Compound  Symmetry  System  Theory  Remark  Result
Ba2MoS4  I4/mmm  -  r2SCAN  -  volume per atom 25.1 Å³ per atom
BaZnHgAlGe  C2  -  PBEsol  -  electronic density of states near the Fermi level (within about 0.4 eV) 0.324 states/eV per atom; enthalpy of mixing ΔH_mix from the Imm2 end members BaZn2AlGe and BaHg2AlGe -24.45 meV per atom
K2HfH6  P-62m  -  revTPSS  -  conduction-band effective mass 1.66 m0
IrRhNi2Al4  P4/mmm  (110) surface, 6.2 Å film  r2SCAN  -  E_vac − E_F 4.84 eV
La3Rh2CuIn3  P31m  neutral copper-on-indium antisite (Cu_In), 27-atom cell  HSE06  -  electronic density of states near the Fermi level (within about 0.4 eV) 0.526 states/eV per atom
Pd9CuIn2  P4/mmm  neutral Cu-on-Pd antisite (site 2 of 4), 24-atom cell, from the pure elements  HSE06  doubtful: it includes the strain energy of another functional's geometry  defect formation enthalpy ΔH_f 0.24 eV
Cu2Al3  P-3m1  -  LDA  -  electronic density of states near the Fermi level (within about 0.4 eV) 0.265 states/eV per atom
SrPt6Ga4  P-6m2  -  r2SCAN  -  unit cell dimension a 7.321 Å; lattice constant c 3.965 Å